Within HSE06 hybrid DFT, the (01-12) surface of SrHf4(AsO4)6 in R-3 (ending in As over O, from the bulk band edges) is found to have an IP of 8.93 eV.

Within r2SCAN+rVV10, SrAg2IrBr8 in P2/m, #10 is found to have a single-layer thickness (outermost atoms, center to center) of 3.32 Å, a repeat distance per layer in the bulk of 5.92 Å and a closest atomic contact between neighboring layers of 3.72 Å.

A Cl dopant on an O site (Cl_{O}) in Zn3Mo2O9 in P2_1/m, #11 (2e (0.58, 0.25, 0.16), under optimal growth conditions for forming this defect) was studied in r2SCAN with HSE06 band edges (remark: further charges may be stable), where its defect formation energy ΔH_D,q (q = +1, E_F = E_V) equals -1.04 eV and its defect formation energy ΔH_D,q (q = 0, E_F = E_V) equals 2.07 eV.

Within r2SCAN with HSE06 band edges, a Co dopant on a Cd site (Co_{Cd}) in Ag4CdSi2S7 in Cc, #9 (remark: further charges may be stable) is found to have a (0/-) level relative to the valence band maximum of 1.85 eV and a (0/-) level's depth below the conduction band minimum of 0.53 eV.